- tetragonal platinum gallium arsenide (Pt₅GaAs) (space group P4/mmm), neutral V_As center, 28-site supercell, all Δμ = 0 relative to the elemental phases: PET-OMAD-S (machine-learned potential) E_form 2.5 eV
- MoIr3O8 (space group R-3), neutral O vacancy (next to 3 Ir), 24-atom cell, from the pure elements: TM (remark: doubtful: it includes the strain energy of another functional's geometry) E_form 3.7 eV
- orthorhombic cadmium zinc selenide (CdZnSe₂) (space group Pmn2₁), neutral V_Se center (next to 3 Cd and 1 Zn), 32-site supercell, all Δμ = 0 relative to the elemental phases: DFT (r2SCAN) E_form 2.6 eV
- rhombohedral zinc indium aluminum oxide (Zn₂In₃AlO₈) (space group R-3m), neutral V_O center (next to 3 In and 1 Zn), 28-site supercell, all Δμ = 0 relative to the elemental phases: SevenNet-0 (machine-learned potential) E_form 4.3 eV
- tetragonal Sc₂MoGa₅ intermetallic (space group I4mm), neutral V_Sc center, 32-site supercell, all Δμ = 0 relative to the elemental phases: DFT (r2SCAN) (remark: doubtful) E_form 1.9 eV
- triclinic Al₂AsGa₂N₃ (space group P1), neutral V_Al center (site 2 of 4), 32-site supercell, all Δμ = 0 relative to the elemental phases: DFT (PBEsol) E_form 4.6 eV
- orthorhombic hafnium titanium nickel silicide (Hf₂TiNi₄Si₄) (space group Immm), neutral Si_Ni center, 33-site supercell, all Δμ = 0 relative to the elemental phases: PET-OMat-S (machine-learned potential) E_form 1.4 eV
- Si2C (space group P2/m), neutral C interstitial, 24-atom cell, Si-rich: AM05 (remark: doubtful: it includes the strain energy of another functional's geometry) E_form 1.4 eV